Computed values

[r2SCAN+rVV10 with HSE06 band edges] cubic CuI(110)/Si(110) heterojunction, lattice match 2: valence offset (film less substrate) = -0.205 eV, conduction offset (film less substrate) = 1.24 eV
[r2SCAN+rVV10 with HSE06 band edges] Pb3O4(110) covered by YB4(100) (remark: this method failed a lab check: a barrier's change between two metals on one substrate): electron barrier = -0.00840 eV, hole barrier = 1.75 eV
[r2SCAN+rVV10] interface between Os(0001) and MoN-terminated MoN(11−20) (δ-MoN type): work of separation = 4.46 J/m², work of adhesion (at most twice the metal's surface energy) = 4.46 J/m², contact angle = 77.0 degrees, spacing = 2.04 Å
[r2SCAN+rVV10] interface between Ru(0001) and LaAlO3(10−10) (rhombohedral perovskite type) (remark: this method failed a lab check: a work of adhesion's change between two substrates): work of separation = 1.15 J/m², work of adhesion (at most twice the metal's surface energy) = 1.15 J/m², contact angle = 130 degrees